crystal; symmetry; case; method; calculated band gap [eV]
VRuCoNiSi₈; Cm; -; MS2; 0.00
YSc₂N₃; C2/m; -; LDA; 0.00
InGaS2; P-3m1; -; HSE06@PBE; 1.71
InAlSbBi(112̄0); R3m; 9.2 Å thick film; WC; 0.63
ordered Hf₀.₇₅Ti₀.₂₅N; Pm3̄m; -; PBE; 0.00
TaSbO5; Pm; -; AM05; 0.72
VWSi4; Cmmm; -; PBE; 0.00
GeSi₂O₆; C222; -; r2SCAN; 5.42